DFT results

| formula | symmetry | system | method | mean nearest-neighbour distance [Å] | height difference between the highest and lowest nuclei in the film [Å] | shortest interatomic contact [Å] |
|---|---|---|---|---|---|---|
| Pd2Ni2AgIn5 | P3m1 | (11-20) surface, 6.6 Å film | r2SCAN | 2.647 | 4.714 | 2.510 |
| (11-20) Y4InSnC2 surface | P-6m2 | thickness t = 3.6 Å | r2SCAN | 2.485 | 1.881 | 2.255 |